r²SCAN+rVV10 gives the reaction Ru(chd)(CO)3 → Ru(chd)(CO)2* + CO* (Ru(chd)(CO)3 = tricarbonyl(1,3-cyclohexadiene)ruthenium) on bare ruthenium(0001) (1.01 nm² cell) (remark: not checked against measurements) a ΔE, separated reactants → adsorbed products, annealed surface of -4.79 eV.